Simulation summary

crystal  symmetry  case  method  remark  work function [eV]
InGa4Bi  -  (11-20) film, about 7 Å thick, with Ge for the outermost Ga  hybrid DFT (HSE06)  doubtful  4.09
orthorhombic Ga2 Ru1  Fddd, no. 70  (001) facet, 10.8 Å film  r²SCAN+D3(BJ)-ATM  -  4.38
Hf2RuGe2  P4/mbm  (100) surface, 6.4 Å film  hybrid DFT (HSE06)  -  4.26
NbNi2  P63/mmc  (10-10) surface, 4.1 Å film  DFT (PBEsol)  -  4.29